First-principles data

Q: What does MACE-MPA-0 (machine-learned potential) give for BrClILa (space group Pm) (SL with (m, n) = (3, 3))?
A: The ΔEf is -2.16 eV atom⁻¹.

Q: What does DFT-LDA give for Cd2N3Ta (space group Cmc21) (remark: doubtful: it includes the strain energy of another functional's geometry)?
A: The ΔEf is -0.68 eV atom⁻¹.

Task: estimate the AM05 result for Co4NbTa (space group F-43m) (SL with (m, n) = (1, 1)) (remark: doubtful: it includes the strain energy of another functional's geometry).
Answer: ΔEf -0.27 eV atom⁻¹

Task: estimate the PET-MAD-S 1.6 (machine-learned potential) result for Al2InNP2 (space group P3m1).
Answer: ΔEf -0.58 eV atom⁻¹

Task: estimate the DFT (PBEsol) result for AsBa4PSb2Sn2 (space group P-1) (SL with (m, n) = (2, 2)).
Answer: ΔEf -0.83 eV atom⁻¹

Q: What does r2SCAN meta-GGA give for Co4CuW (space group F-43m) (remark: doubtful: a missing or small moment may come from starting with too little spin, or none)?
A: The ΔEf is 0.29 eV atom⁻¹.

Q: What does LAK give for BiCl2O4PbSbSn (space group Cm) (SL with (m, n) = (2, 2))?
A: The ΔEf is -1.55 eV atom⁻¹.

Q: What does RPA@PBEsol give for CoNi (space group P4/nmm) (remark: doubtful: it includes the strain energy of another functional's geometry)?
A: The ΔEf is -0.03 eV atom⁻¹.

Q: What does DFT-LDA give for Ge4NiPt (space group P2/m) (SL with (m, n) = (1, 1)) (remark: doubtful: it includes the strain energy of another functional's geometry)?
A: The ΔEf is -0.28 eV atom⁻¹.

Q: What does MACE-MPA-0 (machine-learned potential) give for AsIn2P (space group P4/mmm) (SL with (m, n) = (1, 1))?
A: The ΔEf is -0.01 eV atom⁻¹.

Q: What does DFT-LDA give for Ge5Pb (space group P21/m) (remark: doubtful: it includes the strain energy of another functional's geometry)?
A: The ΔEf is 0.14 eV atom⁻¹.

Task: estimate the WC result for Ni2Pd2Si (space group Cmm2) (SL with (m, n) = (2, 2)) (remark: doubtful: it includes the strain energy of another functional's geometry).
Answer: ΔEf -0.30 eV atom⁻¹

Task: estimate the BEEF-vdW result for FeLi2Nb2Pb2Ru (space group P-4m2) (SL with (m, n) = (1, 1)) (remark: doubtful: it includes the strain energy of another functional's geometry).
Answer: ΔEf 0.06 eV atom⁻¹

Task: estimate the r2SCAN meta-GGA result for O2Pb3Sn2Sr3 (space group R-3m) (SL with (m, n) = (2, 2)).
Answer: ΔEf -1.03 eV atom⁻¹

Task: estimate the r2SCAN meta-GGA result for AlGaMgSe4 (space group P222) (SL with (m, n) = (3, 3)).
Answer: ΔEf -1.04 eV atom⁻¹

Q: What does BLYP give for TiCrAu10 (space group Pmma) (2 + 2 superlattice) (remark: doubtful: it includes the strain energy of another functional's geometry)?
A: The ΔEf is -0.03 eV atom⁻¹.

Task: estimate the DFT (PBEsol) result for Ni2GaSnAl (space group P2/c) (2 + 2 superlattice).
Answer: ΔEf -0.39 eV atom⁻¹

Task: estimate the DFT (PBEsol) result for Al3CoNi2Ru2 (space group R3m).
Answer: ΔEf -0.44 eV atom⁻¹

Q: What does MACE-MPA-0 (machine-learned potential) give for Ta4FeCo (space group I422)?
A: The ΔEf is -0.19 eV atom⁻¹.

Task: estimate the DFT-LDA result for VSn (space group P6/mmm) (remark: doubtful: it includes the strain energy of another functional's geometry).
Answer: ΔEf -0.07 eV atom⁻¹

Experimentally, AgInSe2 (I-42d) has a formation enthalpy of -241.8 kJ/mol.
Q: What does DFT (PBEsol) give for AgInSe2 (space group R-3m)?
A: The ΔEf is -0.33 eV atom⁻¹.

Q: What does rev-vdW-DF2 give for BrHfI5Ti (space group Amm2) (SL with (m, n) = (2, 2))?
A: The ΔEf is -1.25 eV atom⁻¹.

Task: estimate the DFT (PBEsol) result for MgZn3Hg2S2Se4 (space group Cm).
Answer: ΔEf -0.62 eV atom⁻¹

Q: What does HSE06 hybrid DFT give for BeCdMgSSe2 (space group Pmn21) (SL with (m, n) = (2, 2))?
A: The ΔEf is -0.99 eV atom⁻¹.

Q: What does r2SCAN meta-GGA give for CuRhZr2 (space group Cmmm) (SL with (m, n) = (1, 1)) (remark: doubtful: it includes the strain energy of another functional's geometry)?
A: The ΔEf is -0.46 eV atom⁻¹.

Task: estimate the rSCAN result for Bi2Se3Sn2Te3 (space group P-1) (SL with (m, n) = (2, 2)) (remark: doubtful: it includes the strain energy of another functional's geometry).
Answer: ΔEf -0.29 eV atom⁻¹

Task: estimate the MS-B86bl result for Bi2MgPb (space group P4/mmm) (remark: doubtful: it includes the strain energy of another functional's geometry).
Answer: ΔEf -0.05 eV atom⁻¹

Q: What does DFT (PBEsol) give for Au2FeGa4Re (space group P2/m) (SL with (m, n) = (2, 2))?
A: The ΔEf is -0.02 eV atom⁻¹.

Q: What does TM give for Ni2Pd2TiZr (space group Cmmm) (SL with (m, n) = (1, 1)) (remark: doubtful: it includes the strain energy of another functional's geometry)?
A: The ΔEf is -0.42 eV atom⁻¹.

Q: What does HSE06 hybrid DFT give for CHfNbS (space group P-6m2) (remark: doubtful: it includes the strain energy of another functional's geometry)?
A: The ΔEf is -1.24 eV atom⁻¹.

Q: What does MS2 give for a sheet of GeSb2Se4 (remark: doubtful: it includes the strain energy of another functional's geometry)?
A: The ΔEf is -0.19 eV atom⁻¹.

Task: estimate the OFR2 result for Sc2Rh4Ni2BC (space group P4/mmm) (1 + 1 superlattice) (remark: doubtful: it includes the strain energy of another functional's geometry).
Answer: ΔEf -0.57 eV atom⁻¹